DFT results

B2GP-PLYP-D3(BJ)//ωB97X-D3(BJ) run on ion-pair production in the gas phase (e + GaH2(AsH3) → GaH(AsH3)⁺ + H⁻ + e) (remark: not checked against measurements) finished: Eth (thermochemical, 0 K) = 8.60 eV
B2GP-PLYP-D3(BJ)//ωB97X-D3(BJ) run on gas-phase ion-pair formation e⁻ + SiEtCl → SiCl⁻ + C2H5⁺ + e⁻ (remark: not checked against measurements) finished: Eth (thermochemical, 0 K) = 9.81 eV
B2GP-PLYP-D3(BJ)//ωB97X-D3(BJ) run on the gas-phase dissociative electron attachment e⁻ + SiF(OMe)2 → Si(OMe)2 + F⁻ (remark: not checked against measurements) finished: Eth (thermochemical, 0 K) = 1.18 eV
B2GP-PLYP-D3(BJ)//ωB97X-D3(BJ) run on gas-phase dissociative electron attachment e⁻ + SiMe3I → SiMe2I⁻ + CH3 (remark: not checked against measurements) finished: Eth (thermochemical, 0 K) = 2.05 eV
r2SCAN-D4//ωB97X-D3(BJ) run on the gas-phase ion-pair formation e⁻ + Cu(OH)(dmap) → Cu(dmap)⁺ + OH⁻ + e⁻, dmap: 1-dimethylamino-2-propoxo (remark: not checked against measurements) finished: Eth (thermochemical, 0 K) = 8.68 eV
B2GP-PLYP-D3(BJ)//ωB97X-D3(BJ) run on gas-phase ion-pair formation e⁻ + SnMe3(dmae) → SnMe2(dmae)⁺ + CH3⁻ + e⁻, dmae: 2-dimethylaminoethoxo (remark: not checked against measurements) finished: Eth (thermochemical, 0 K) = 7.64 eV
r2SCAN-D4//ωB97X-D3(BJ) run on reaction SnF2Cl(g) + e⁻ → SnF2⁺(g) + Cl(g) + 2e⁻ (remark: not checked against measurements) finished: Eth (thermochemical, 0 K) = 12.66 eV
B2GP-PLYP-D3(BJ)//ωB97X-D3(BJ) run on gas-phase dissociative electron attachment e⁻ + Pd(acac) → Pd + acac⁻, acac: acetylacetonato (remark: not checked against measurements) finished: Eth (thermochemical, 0 K) = -0.18 eV
r2SCAN-D4//ωB97X-D3(BJ) run on gas-phase dissociative electron attachment e⁻ + HiPr-amd → CH3CHNHC(CH3)NCH(CH3)2 + CH3⁻, parent molecule: N,N'-diisopropylacetamidine (remark: not checked against measurements) finished: Eth (thermochemical, 0 K) = 3.20 eV
CCSD(T)//ωB97X-D3(BJ) run on the gas-phase ion-pair formation e⁻ + SeCl(OiPr) → SeCl⁻ + OiPr⁺ (rearranged) + e⁻ (remark: not checked against measurements) finished: Eth (thermochemical, 0 K) = 5.73 eV
PBE0-D3(BJ)//ωB97X-D3(BJ) run on reaction Mg(O2CH)2(g) + e⁻ → Mg(O2CH)⁺(g) + O2CH⁻(g) + e⁻ (remark: not checked against measurements) finished: Eth (thermochemical, 0 K) = 9.10 eV
PBE0-D3(BJ)//ωB97X-D3(BJ) run on gas-phase electron-impact dissociative ionization e + Sb(OH)3 → Sb(OH)2⁺ + OH + 2e (remark: not checked against measurements) finished: Eth (thermochemical, 0 K) = 11.15 eV
CCSD(T)//ωB97X-D3(BJ) run on reaction PH2Br(g) + e⁻ → PH2⁺(g) + Br(g) + 2e⁻ (remark: not checked against measurements) finished: Eth (thermochemical, 0 K) = 12.44 eV
r2SCAN-D4//ωB97X-D3(BJ) run on dissociative electron ionisation of isolated GeH2(OH) (products: GeH2, OH⁺, 2 e⁻) (remark: not checked against measurements) finished: Eth (thermochemical, 0 K) = 16.29 eV
B2GP-PLYP-D3(BJ)//ωB97X-D3(BJ) run on process CoF2(NH2)(g) + e⁻ → CoF(NH2)(g) + F⁺(g) + 2e⁻ (remark: not checked against measurements) finished: Eth (thermochemical, 0 K) = 20.60 eV
CCSD(T)//ωB97X-D3(BJ) run on ionizing collision of an electron with a free BaCl molecule yielding Ba + Cl⁺ + 2e (remark: not checked against measurements) finished: Eth (thermochemical, 0 K) = 17.43 eV
B2GP-PLYP-D3(BJ)//ωB97X-D3(BJ) run on the gas-phase ion-pair formation e⁻ + W(O)H → WO⁺ + H⁻ + e⁻ (remark: not checked against measurements) finished: Eth (thermochemical, 0 K) = 9.97 eV
B2GP-PLYP-D3(BJ)//ωB97X-D3(BJ) run on the gas-phase dissociative electron attachment e⁻ + TiCl2(OH)2 → TiCl2(OH)⁻ + OH (remark: not checked against measurements; a structure keeps a stray imaginary mode) finished: Eth (thermochemical, 0 K) = 3.15 eV
r2SCAN-D4//ωB97X-D3(BJ) run on gas-phase dissociative electron attachment e⁻ + RuCpH(CO)2 → RuCpH(CO)⁻ + CO (remark: not checked against measurements) finished: Eth (thermochemical, 0 K) = 1.17 eV
ωB97M-V//ωB97X-D3(BJ) run on gas-phase dissociative electron attachment e⁻ + GeH2(PMe3) → GeH2⁻ + PMe3 (remark: not checked against measurements) finished: Eth (thermochemical, 0 K) = 0.36 eV
B2GP-PLYP-D3(BJ)//ωB97X-D3(BJ) run on gas-phase dissociative electron attachment e⁻ + InMe2Cl → InMe2 + Cl⁻ (remark: not checked against measurements) finished: Eth (thermochemical, 0 K) = 0.79 eV
r2SCAN-D4//ωB97X-D3(BJ) run on gas-phase dissociative ionization e⁻ + HfF(NMe2) → Hf(NMe2) + F⁺ + 2 e⁻ (remark: not checked against measurements) finished: Eth (thermochemical, 0 K) = 24.26 eV
CCSD(T)//ωB97X-D3(BJ) run on gas-phase dissociative attachment (e + S(OH) → OH + S⁻) (remark: not checked against measurements) finished: Eth (thermochemical, 0 K) = 1.17 eV
B2GP-PLYP-D3(BJ)//ωB97X-D3(BJ) run on gas-phase DEA pathway from TeH(SH) to the fragment anion SH⁻ and its neutral counterpart TeH (remark: not checked against measurements) finished: Eth (thermochemical, 0 K) = -0.12 eV
ωB97M-V//ωB97X-D3(BJ) run on gas-phase DEA pathway from GeCl3(OAc) to the fragment anion OAc⁻ and its neutral counterpart GeCl3 (remark: not checked against measurements) finished: Eth (thermochemical, 0 K) = 0.57 eV
ωB97M-V//ωB97X-D3(BJ) run on gas-phase dissociative electron attachment e⁻ + tBuOH → tBu⁻ + OH, parent molecule: tert-butanol (remark: not checked against measurements) finished: Eth (thermochemical, 0 K) = 4.17 eV
ωB97M-V//ωB97X-D3(BJ) run on dissociative electron attachment to gas-phase TeHF yielding H⁻ and TeF (remark: not checked against measurements) finished: Eth (thermochemical, 0 K) = 1.82 eV
CCSD(T)//ωB97X-D3(BJ) run on gas-phase dissociative electron attachment e⁻ + SbH(NHMe)2 → SbH(NHMe)⁻ + NHMe (remark: not checked against measurements) finished: Eth (thermochemical, 0 K) = 1.37 eV
ωB97M-V//ωB97X-D3(BJ) run on gas-phase ion-pair formation e⁻ + PH2(OMe) → PH2⁻ + OCH3⁺ (rearranged) + e⁻ (remark: not checked against measurements) finished: Eth (thermochemical, 0 K) = 9.32 eV
r2SCAN-D4//ωB97X-D3(BJ) run on gas-phase dissociative ionization e⁻ + Pd(allyl)(OH) → Pd(allyl)⁺ + OH + 2 e⁻ (remark: not checked against measurements) finished: Eth (thermochemical, 0 K) = 9.94 eV
r2SCAN-D4//ωB97X-D3(BJ) run on process SOCl(g) + e⁻ → SO(g) + Cl⁺(g) + 2e⁻ (remark: not checked against measurements) finished: Eth (thermochemical, 0 K) = 15.48 eV
PBE0-D3(BJ)//ωB97X-D3(BJ) run on dissociative electron attachment to gas-phase BF(NH2) yielding F⁻ and B(NH2) (remark: not checked against measurements) finished: Eth (thermochemical, 0 K) = 2.54 eV